DFT results

At the mBEEF level, HgBi2 [P-3m1] shows a volume of 32 A^3/atom.
According to DFT-HSE06, In4Al2NAs5 [Pm] has a volume of 24 A^3/atom.